Computed values

ωB97M-V//r2SCAN+rVV10 gives the reaction O-H* + HfCp(OMe)3 → O-Hf(C5H5)(OMe)2* + MeOH (HfCp(OMe)3 = (cyclopentadienyl)trimethoxohafnium) at a full inhibitor layer of butanethiol (bound by BuSH + OH* → C4H9S* + H2O; 3.3 per nm²) on amorphous HfO2 with 6.7×10¹⁴ OH/cm² (simulation cell cross-section 1.19 nm²) (remark: not checked against measurements; a surface atom is drawn up, over an unknown barrier; an unconfirmed saddle; one patch of a glass that a learned potential made) a transition-state energy relative to the separated reactants of 0.33 eV, an activation barrier from the adsorbed state of 1.16 eV and a ΔETS, inhibited minus uninhibited surface, each at its best site of 2.38 eV. optB88-vdW//r2SCAN+rVV10 gives the reaction [C4H9S]* + Ru(cymene)(chd) → [C4H9S]Ru(cymene)* + chd (Ru(cymene)(chd) = (1,3-cyclohexadiene)(p-cymene)ruthenium) at a full inhibitor layer of butanethiol (bound by BuSH → C4H9S* + ½ H2; 5.6 per nm²), less one molecule per cell, on pristine TiN(100) (simulation cell cross-section 1.78 nm²) (remark: not checked against measurements; from a constrained structure, not a true saddle; its electronic state is in doubt; the reference layer relaxed to a lower form) a transition-state energy relative to the separated reactants of 3.40 eV and an activation barrier from the adsorbed state of 4.34 eV. rev-vdW-DF2//r2SCAN+rVV10 gives the reaction Ru(acac)3 → Ru(acac)2* + acac* (Ru(acac)3 = tris(acetylacetonato)ruthenium) on clean W(110) surface (simulation cell cross-section 1.48 nm²) (remark: r2SCAN+rVV10 missed its lab check on barriers; a higher saddle may lie on the way; a lower path may exist; a structure isn't fully relaxed) a transition-state energy relative to the separated reactants of -5.55 eV. rev-vdW-DF2//r2SCAN+rVV10 predicts that the reaction O-[C3H9Si]* + GaCl3 → O-GaCl2* + [C3H9Si]Cl at a full inhibitor layer of (dimethylamino)trimethylsilane (bound by SiMe3(NMe2) + H* → SiC3H9* + C2H7N; 2.8 per nm²) on amorphous SiO2 with 4.1 OH per nm² (1.45 nm² cell) (remark: not checked against measurements; one patch of a glass that a learned potential made; the slab has a lower form) has a transition-state energy relative to the separated reactants of 1.03 eV, an activation barrier from the adsorbed state of 1.57 eV, a reaction energy from the separated reactants to the adsorbed products of 0.15 eV and a net reaction energy with reactants and products at infinite separation of 0.09 eV. rev-vdW-DF2//r2SCAN+rVV10 gives the reaction HfCpCl3 → Hf(C5H5)Cl2* + Cl* (HfCpCl3 = trichloro(cyclopentadienyl)hafnium) at a full inhibitor layer of acetic acid (bound by AcOH → C2H3O2* + ½ H2; 6.7 per nm²) on bare Cu(111) (1.48 nm² cell) (remark: not checked against measurements; an unconfirmed saddle; the inhibitors move aside, over an unknown barrier) a transition-state energy relative to the separated reactants of 0.78 eV, an activation barrier from the adsorbed state of 1.15 eV and a ΔETS, inhibited minus uninhibited surface, each at its best site of 1.35 eV. r2SCAN+rVV10 gives the reaction [C6H4FN]H* + Ru(EtCp)2 → [C6H4FN]Ru(EtCp)* + EtCpH (Ru(EtCp)2 = bis(ethylcyclopentadienyl)ruthenium) at a full inhibitor layer of FC6H4NH2 (bound by FC6H4NH2 → C6H5NF* + ½ H2; 2.5 per nm²) on bare Ru(0001) (1.57 nm² cell) (remark: not checked against measurements) a transition-state energy relative to the separated reactants of 2.03 eV, an activation barrier from the adsorbed state of 2.92 eV, a reaction energy from the separated reactants to the adsorbed products of 1.47 eV and a net reaction energy with reactants and products at infinite separation of 0.67 eV. rev-vdW-DF2//r2SCAN+rVV10 predicts that the reaction F* + HfCl4 → Cl* + HfFCl3 at a full inhibitor layer of aniline (bound by aniline → aniline*; 0.9 per nm²) on amorphous Al2O3 with 7.2 F per nm² (1.11 nm² cell) (remark: not checked against measurements; one patch of a glass that a learned potential made; the slab has a lower form) has a transition-state energy relative to the separated reactants of -0.87 eV, an activation barrier from the adsorbed state of 0.23 eV, a ΔETS, inhibited minus uninhibited surface, each at its best site of -0.36 eV and a net reaction energy with reactants and products at infinite separation of 0.01 eV. rev-vdW-DF2//r2SCAN+rVV10 gives the reaction [C4H9S]* + Ta(NtBu)(NMe2)3 → NMe2* + [C4H9S]Ta(NtBu)(NMe2)2 (Ta(NtBu)(NMe2)3 = (tert-butylimido)tris(dimethylamido)tantalum) at a full inhibitor layer of butanethiol (bound by BuSH → C4H9S* + ½ H2; 5.9 per nm²), less one molecule per cell, on clean Mo(110) surface (simulation cell cross-section 1.54 nm²) (remark: not checked against measurements; a structure isn't fully relaxed; a surface atom is drawn up, over an unknown barrier; from a constrained structure, not a true saddle) a transition-state energy relative to the separated reactants of 6.19 eV.